DFT results

With r2SCAN+rVV10, we obtain for Ba2ZnSbTe5 (Cmc21, No. 36) an electrons per atom (filled shells, Sb 5p) of 2.8, an electrons per atom (filled shells, Te 5s) of 1.9, a band centre from the Fermi level (filled shells, Te 5s) of -10.68 eV, an electrons per atom (filled shells, Te 5p) of 4.8 and a band centre from the Fermi level (filled shells, Te 5p) of -2.09 eV.
With r2SCAN+rVV10, we obtain for Ag3PdBr7 (Cm) an electrons per atom (filled shells, Ag 4d) of 9.9, a band centre from the valence band top (filled shells, Ag 4d) of -2.35 eV, an electrons per atom (filled shells, Pd 4d) of 8.6, a band centre from the valence band top (filled shells, Pd 4d) of -3.90 eV, an electrons per atom (filled shells, Br 4p) of 5.3 and a band centre from the valence band top (filled shells, Br 4p) of -2.45 eV.
Calculations on La6Co2Cu (Immm) with r2SCAN yield an electrons per atom (filled shells, La 5d) of 2.4, a band centre from the Fermi level (filled shells, La 5d) of -1.50 eV, an electrons per atom (filled shells, La 4f) of 0.2, a band centre from the Fermi level (filled shells, La 4f) of -1.27 eV, an electrons per atom (filled shells, Co 3d) of 7.9 and a band centre from the Fermi level (filled shells, Co 3d) of -1.62 eV.
With r2SCAN, we obtain for CuAgAu4 (C2/m, No. 12) an electrons per atom (filled shells, Cu 3d) of 9.8, a band centre from the Fermi level (filled shells, Cu 3d) of -2.30 eV, an electrons per atom (filled shells, Ag 4d) of 9.9, a band centre from the Fermi level (filled shells, Ag 4d) of -4.71 eV, an electrons per atom (filled shells, Au 5d) of 9.8 and a band centre from the Fermi level (filled shells, Au 5d) of -4.44 eV.
Calculations on NbFeGe (Pnma, No. 62) with r2SCAN yield an electrons per atom (filled shells, Nb 4d) of 4.4, a band centre from the Fermi level (filled shells, Nb 4d) of -2.65 eV, an electrons per atom (filled shells, Fe 3d) of 6.7, a band centre from the Fermi level (filled shells, Fe 3d) of -2.93 eV, an electrons per atom (filled shells, Ge 4s) of 1.3 and a band centre from the Fermi level (filled shells, Ge 4s) of -10.02 eV.
With r2SCAN, we obtain for Sc3Ir2Ga4 (C2/m) an electrons per atom (filled shells, Sc 3d) of 1.8, a band centre from the Fermi level (filled shells, Sc 3d) of -2.28 eV, an electrons per atom (filled shells, Ir 5d) of 8.0, a band centre from the Fermi level (filled shells, Ir 5d) of -2.76 eV, an electrons per atom (filled shells, Ga 4s) of 1.1 and a band centre from the Fermi level (filled shells, Ga 4s) of -6.89 eV.
With r2SCAN+rVV10, we obtain for C14H30O22S2Zn (P-1) an electrons per atom (filled shells, O 2p) of 4.9, a band centre from the valence band top (filled shells, O 2p) of -4.18 eV, an electrons per atom (filled shells, S 3p) of 1.5 and a band centre from the valence band top (filled shells, S 3p) of -7.18 eV.
With r2SCAN+rVV10, we obtain for LaPuNI2Br (C2/m, No. 12) an electrons per atom (filled shells, Br 4p) of 5.2 and a band centre from the valence band top (filled shells, Br 4p) of -4.17 eV.
Calculations on Cs5Nb2S4Br9 (Immm, No. 71) with r2SCAN+rVV10 yield an electrons per atom (filled shells, Cs 5p) of 6.0, a band centre from the valence band top (filled shells, Cs 5p) of -7.77 eV, an electrons per atom (filled shells, Nb 4d) of 3.9, an electrons per atom (filled shells, S 3p) of 4.2, an electrons per atom (filled shells, Br 4p) of 5.6 and a band centre from the valence band top (filled shells, Br 4p) of -2.24 eV.
With r2SCAN, we obtain for BaP4O11 (P21/c) an electrons per atom (filled shells, Ba 5p) of 5.9, a band centre from the valence band top (filled shells, Ba 5p) of -9.29 eV, an electrons per atom (filled shells, P 3p) of 1.2, a band centre from the valence band top (filled shells, P 3p) of -5.76 eV, an electrons per atom (filled shells, O 2p) of 5.0 and a band centre from the valence band top (filled shells, O 2p) of -2.85 eV.
Calculations on TiSnF6 (C2/c, No. 15) with r2SCAN yield an electrons per atom (filled shells, F 2p) of 5.5 and a band centre from the valence band top (filled shells, F 2p) of -3.66 eV.
With r2SCAN, we obtain for Sc4Ag2ZnGa (R-3m) an electrons per atom (filled shells, Ga 4s) of 1.3, a band centre from the Fermi level (filled shells, Ga 4s) of -6.45 eV, an electrons per atom (filled shells, Ga 4p) of 3.0 and a band centre from the Fermi level (filled shells, Ga 4p) of -2.11 eV.
With r2SCAN+rVV10, we obtain for Sb2C4O5F12 (C2/c, No. 15) an electrons per atom (filled shells, O 2p) of 4.7, a band centre from the valence band top (filled shells, O 2p) of -2.92 eV, an electrons per atom (filled shells, F 2p) of 5.4 and a band centre from the valence band top (filled shells, F 2p) of -2.80 eV.
With r2SCAN, we obtain for cadmium chromate (CdCrO4) (C2/m, No. 12) an electrons per atom (filled shells, Cd 4d) of 9.9, a band centre from the valence band top (filled shells, Cd 4d) of -6.09 eV, an electrons per atom (filled shells, Cr 3d) of 3.9, a band centre from the valence band top (filled shells, Cr 3d) of -3.61 eV, an electrons per atom (filled shells, O 2p) of 4.8 and a band centre from the valence band top (filled shells, O 2p) of -2.18 eV.
With r2SCAN, we obtain for Ba2Pt3AgGa4 (P-4m2, No. 115) an electrons per atom (filled shells, Ba 5p) of 5.9, a band centre from the Fermi level (filled shells, Ba 5p) of -13.35 eV, an electrons per atom (filled shells, Pt 5d) of 9.1, a band centre from the Fermi level (filled shells, Pt 5d) of -3.24 eV, an electrons per atom (filled shells, Ag 4d) of 9.7 and a band centre from the Fermi level (filled shells, Ag 4d) of -5.41 eV.
With r2SCAN, we obtain for Sr4Hf3IrO12 (P-1, No. 2) an electrons per atom (filled shells, Hf 5d) of 1.8, a band centre from the Fermi level (filled shells, Hf 5d) of -4.53 eV, an electrons per atom (filled shells, Ir 5d) of 6.7, a band centre from the Fermi level (filled shells, Ir 5d) of -3.61 eV, an electrons per atom (filled shells, O 2p) of 5.1 and a band centre from the Fermi level (filled shells, O 2p) of -3.64 eV.
With r2SCAN, we obtain for Ca3In3Ga (C2/m, No. 12) an electrons per atom (filled shells, Ga 4p) of 2.7 and a band centre from the Fermi level (filled shells, Ga 4p) of -2.53 eV.
Calculations on TlTiVF6 (C2/c, No. 15) with r2SCAN+U yield an electrons per atom (filled shells, Tl 6s) of 1.9, a band centre from the valence band top (filled shells, Tl 6s) of -4.61 eV, an electrons per atom (filled shells, Tl 6p) of 0.3, a band centre from the valence band top (filled shells, Tl 6p) of -6.50 eV, an electrons per atom (filled shells, Ti 3d) of 1.9 and a band centre from the valence band top (filled shells, Ti 3d) of -4.06 eV.
With r2SCAN, we obtain for Sc4ZnGa (C2/m, No. 12) an electrons per atom (filled shells, Ga 4p) of 2.8 and a band centre from the Fermi level (filled shells, Ga 4p) of -2.12 eV.
Calculations on LaMg5In7 (Imm2, No. 44) with r2SCAN yield an electrons per atom (filled shells, La 5d) of 2.3, a band centre from the Fermi level (filled shells, La 5d) of -2.10 eV, an electrons per atom (filled shells, La 4f) of 0.2, a band centre from the Fermi level (filled shells, La 4f) of -0.91 eV, an electrons per atom (filled shells, In 5s) of 1.4 and a band centre from the Fermi level (filled shells, In 5s) of -5.41 eV.
Calculations on ScZr12In3 (P4/mmm) with r2SCAN yield an electrons per atom (filled shells, In 5p) of 2.5 and a band centre from the Fermi level (filled shells, In 5p) of -2.33 eV.
Calculations on FeC3O3S (P-1, No. 2) with r2SCAN+rVV10 yield an electrons per atom (filled shells, S 3p) of 4.1 and a band centre from the valence band top (filled shells, S 3p) of -3.36 eV.
With r2SCAN, we obtain for Ba2Ta6O15(SeO3)2 (C2/m) an electrons per atom (filled shells, O 2p) of 4.9 and a band centre from the valence band top (filled shells, O 2p) of -2.39 eV.
With r2SCAN+rVV10, we obtain for Ag2MgSbS4 (I-4, No. 82) an electrons per atom (filled shells, Ag 4d) of 9.8, a band centre from the Fermi level (filled shells, Ag 4d) of -3.76 eV, an electrons per atom (filled shells, Sb 5s) of 1.7, a band centre from the Fermi level (filled shells, Sb 5s) of -9.82 eV, an electrons per atom (filled shells, Sb 5p) of 2.3 and an electrons per atom (filled shells, S 3p) of 4.9.
Calculations on C10H22Cl4Se2Sn (C2/c, No. 15) with r2SCAN+rVV10 yield an electrons per atom (filled shells, Sn 5s) of 1.1, a band centre from the valence band top (filled shells, Sn 5s) of -7.48 eV, an electrons per atom (filled shells, Sn 5p) of 1.9, an electrons per atom (filled shells, C 2p) of 3.3, an electrons per atom (filled shells, H 1s) of 0.7 and a band centre from the valence band top (filled shells, H 1s) of -4.21 eV.
Calculations on C6H8Cl2N4S2 (P21/c, No. 14) with r2SCAN+rVV10 yield an electrons per atom (filled shells, C 2p) of 2.5, a band centre from the valence band top (filled shells, C 2p) of -6.40 eV, an electrons per atom (filled shells, H 1s) of 0.5, a band centre from the valence band top (filled shells, H 1s) of -8.46 eV, an electrons per atom (filled shells, N 2p) of 3.8 and a band centre from the valence band top (filled shells, N 2p) of -7.01 eV.
With r2SCAN, we obtain for Bi6GaO12 (R-3, No. 148) an electrons per atom (filled shells, Ga 4p) of 0.7, a band centre from the Fermi level (filled shells, Ga 4p) of -4.08 eV, an electrons per atom (filled shells, O 2p) of 4.9 and a band centre from the Fermi level (filled shells, O 2p) of -2.89 eV.
With r2SCAN+rVV10, we obtain for rhenium(VII) oxide (Re2O7) (P212121, No. 19) an electrons per atom (filled shells, Re 5d) of 3.8, a band centre from the valence band top (filled shells, Re 5d) of -4.41 eV, an electrons per atom (filled shells, O 2p) of 4.6 and a band centre from the valence band top (filled shells, O 2p) of -2.26 eV.
Calculations on MnGa2TeS3 (P1, No. 1) with r2SCAN yield an electrons per atom (filled shells, Mn 3d) of 5.3, a band centre from the valence band top (filled shells, Mn 3d) of -2.68 eV, an electrons per atom (filled shells, Ga 4s) of 1.0, a band centre from the valence band top (filled shells, Ga 4s) of -7.53 eV, an electrons per atom (filled shells, Ga 4p) of 1.7 and an electrons per atom (filled shells, Te 5s) of 1.7.
Calculations on Bi2NiOsO8 (P-1, No. 2) with r2SCAN+U yield an electrons per atom (filled shells, Bi 6s) of 1.7, a band centre from the Fermi level (filled shells, Bi 6s) of -8.56 eV, an electrons per atom (filled shells, Bi 6p) of 1.2, a band centre from the Fermi level (filled shells, Bi 6p) of -4.22 eV, an electrons per atom (filled shells, Ni 3d) of 8.1 and a band centre from the Fermi level (filled shells, Ni 3d) of -3.26 eV.
Calculations on La4YAu5 (P4/mmm, No. 123) with r2SCAN yield an electrons per atom (filled shells, Au 5d) of 9.6 and a band centre from the Fermi level (filled shells, Au 5d) of -4.88 eV.
With r2SCAN, we obtain for CoNi (I41/amd, No. 141) an electrons per atom (filled shells, Co 3d) of 7.7, a band centre from the Fermi level (filled shells, Co 3d) of -2.98 eV, an electrons per atom (filled shells, Ni 3d) of 8.8 and a band centre from the Fermi level (filled shells, Ni 3d) of -2.40 eV.